Q: What does DFT (r2SCAN) give for Nb4VGe3 (I4/mcm)?
A: The n(Ge 4p) per atom summed over filled states is 2.9 and the normalized first moment of the occupied Ge 4p projected density of states about E_F is -3.77 eV.

Task: estimate the r2SCAN+U result for LiAc3Fe2O9 (P-3m1).
Answer: n(Fe 3d) per atom summed over filled states 5.6, normalized first moment of the occupied Fe 3d projected density of states about E_F -6.09 eV, n(Ac 6d) per atom summed over filled states 1.0, normalized first moment of the occupied Ac 6d projected density of states about E_F -3.32 eV, n(Ac 5f) per atom summed over filled states 0.4 and normalized first moment of the occupied Ac 5f projected density of states about E_F -2.95 eV

Task: estimate the DFT (r2SCAN) result for CsB7O10(OH)2 (C2/c).
Answer: EFG tensor eigenvalue V_zz for Cs 4.89 ×10²¹ V/m², asymmetry parameter of the electric field gradient at Cs 0.15, absolute value of the nuclear quadrupole coupling constant of cesium 0.406 MHz, Cs NQR frequency ν_NQR (highest line) 0.087 MHz, EFG tensor eigenvalue V_zz for H 3.50 ×10²¹ V/m² and asymmetry parameter of the electric field gradient at H 0.06

Q: What does DFT (r2SCAN) give for YAg3 (I4/mmm)?
A: The 450 nm reflectance is 47 %, the 550 nm reflectance is 58 %, the 633 nm reflectance is 58 % and the 650 nm reflectance is 58 %.